Q: What does DFT (PBEsol) give for Y3CTe (#63)?
A: The formation energy is -0.8 eV per atom.

Task: estimate the SevenNet-0+D3(BJ) (machine-learned potential) result for BaBi2O4 (#166).
Answer: formation energy -1.7 eV per atom

Task: estimate the DFT (PBEsol) result for Ca6TaO8 (#225).
Answer: formation energy -3.0 eV per atom

Q: What does r2SCAN-L give for AuCu4 (#87) (remark: doubtful: it includes the strain energy of another functional's geometry)?
A: The formation energy is 0.0 eV per atom.

Q: What does SevenNet-l3i5 (machine-learned potential) give for Cu4Bi4Hf2O8Se3S (#38)?
A: The formation energy is -1.4 eV per atom.

Q: What does hybrid DFT (HSE06) give for Sr4CaS5 (#139)?
A: The formation energy is -2.3 eV per atom.

Q: What does hybrid DFT (HSE06) give for Co2Pt2Cu3 (#12) (remark: doubtful: it includes the strain energy of another functional's geometry)?
A: The formation energy is -0.2 eV per atom.

Task: estimate the MACE-MPA-0 (machine-learned potential) result for NiAlGe (F-43m).
Answer: formation energy -0.4 eV per atom

Q: What does DFT (r2SCAN) give for ScTiPd2 (#123)?
A: The formation energy is -0.7 eV per atom.

Q: What does DFT (PBEsol) give for PtSSe (Pm) (remark: doubtful: it includes the strain energy of another functional's geometry)?
A: The formation energy is -0.4 eV per atom.

Task: estimate the DFT (PBEsol) result for Co2AgCu (#156).
Answer: formation energy 0.2 eV per atom

Q: What does DFT (r2SCAN) give for Mg5VO6 (#12)?
A: The formation energy is -2.8 eV per atom.

Q: What does DFT (r2SCAN) give for Ti5VIr6 (#71)?
A: The formation energy is -0.9 eV per atom.

Task: estimate the r2SCAN+D3(BJ)-ATM result for V4ZnC2S (#187).
Answer: formation energy -0.7 eV per atom

Q: What does DFT (r2SCAN) give for NbRu5Al4 (#123)?
A: The formation energy is -0.7 eV per atom.

Q: What does DFT (r2SCAN) give for Ag2CdGeSeTe3 (#40)?
A: The formation energy is -0.2 eV per atom.